Calculated properties

According to PBEsol on rescaled r2SCAN geometries, a substrate-free layer, 4.12 nm thick, parallel to the (001) plane of NbAs (I41md) (Nb-terminated upper face, dissimilar lower face, 28 atomic layers) has a largest atomic magnetic moment of 0.77 μB, a lowest atomic magnetic moment (negative if opposed to the largest) of -0.02 μB and a net sum of the atomic magnetic moments (per 28-atom cell) of 0.78 μB.
At the RPBE on r2SCAN+rVV10 geometries level, the short-circuited Ir/PbZr0.5Ti0.5O3/Ir heterostructure (tetragonal P4mm film, all layers (001)-oriented) (16 cation planes thick, ending in (Zr,Ti)O2 below and PbO above, ordered alloy, fcc Ir strained to fit the film, abrupt single-domain model, polarized toward the top interface) (remark: not checked against measurements) shows an out-of-plane electric field in the film (negative if it opposes the polarization) of 0.6 MV/cm.
According to PBEsol on HSE06 geometries, In on Ga's site next to Li on Ga's site in beta-Ga2O3 (C2/m) (charge -1, spin 1/2, on the Ga site with 4 O at a mean 1.84 Å and the Ga site with 6 O at a mean 2.00 Å, about C1 symmetry, nucleus: Ga with 6 O at 1.92 to 2.07 Å, 1.98 Å from the atom with the most spin) (remark: the isotropic part lacks core polarization) has an isotropic ⁶⁹Ga hyperfine coupling a of -68.3 MHz and an axial ⁶⁹Ga hyperfine coupling b (A∥ = a + 2b) of -0.74 MHz.
At the DFT-r2SCAN level, Ga_As near the HfO2/GaAs(110) interface (1.1 Å into the GaAs from interface 1, the upper (110) face of GaAs against HfO2, site bonded to 3 Ga + 1 Hf) (remark: one site in one model; not converged with the cell's size; the same calculation in HSE06 missed its lab check) shows an effective correlation energy U (charge 0) of 1.05 eV and an effective correlation energy U (charge -1) of 0.11 eV.
According to HSE06 on r2SCAN geometries, an O atom (bonded to 2 Ga and 1 Zn at 1.83 to 1.99 Å) in amorphous ternary oxide containing gallium and zinc in a mole ratio of 1 to 1 (undefected host, quenched structure no. 4) (remark: such values missed their lab check; a learned potential made the glass; the sign means little, as η is near 1) has a quadrupole coupling C_Q of ¹⁷O of -5.00 MHz.
At the harmonic transition-state theory on rev-vdW-DF2 level, the dissociation of W(CH3)6* into W(CH2)(CH3)5* and H* on the Si-terminated (112) surface of tetragonal WSi2 precovered with 14.5 Si/nm² (A = 1.24 nm²) (remark: this method missed its lab check on clean surfaces' barriers; an adsorbed state may be short-lived; the search may have missed a lower arrangement of the layer; a lower path, on which other bonds change too, may exist; the barrier may be too low, as DFT didn't follow the whole path; may be too fast, as any rise to the separated fragments isn't counted) shows a log10 of the forward rate constant in s⁻¹ (200 °C) of -5.8, a log10 of the forward rate constant in s⁻¹ (300 °C) of -2.3 and a log10 of the forward rate constant in s⁻¹ (400 °C) of 0.1.
At the RPBE at r2SCAN's lattice level, C on O's site next to Si on Al's site in alpha-Al2O3 (R-3c) (charge +2, C1 symmetry, local vibrational mode: the only one, shared by the defect's C and Si) (remark: its lab check passed, but had no case like this) shows a harmonic wavenumber (80-site cell, one k-point) of 943 cm-1.
At the ωB97M-V/SMD//B3LYP-D4 level, the wet-etch step in which H3PO4 in water breaks the In-O bond of the In2O3 cluster model InCl2(H2O)-OIn(OH)2(H2O) (3 extra explicit H2O, [etchant] = 1 M, incoming ligand coordinates to the metal first) (remark: this method missed its lab check; includes the metal's uptake of water; the metal may hold too few waters; forms with a further bridge, which can be much lower, were left out) shows a Gibbs energy of the reactant complex relative to the separated reactants (25 °C) of -54.6 kJ/mol, a Gibbs energy of the intermediate relative to the separated reactants (with the bond whole and a new group other than water on the metal, 25 °C) of -100.0 kJ/mol, a Gibbs energy of the second transition state relative to the separated reactants (In-O breaks and H transfer, 25 °C) of -63.9 kJ/mol and a Gibbs energy of the product complex relative to the separated reactants (25 °C) of -79.4 kJ/mol.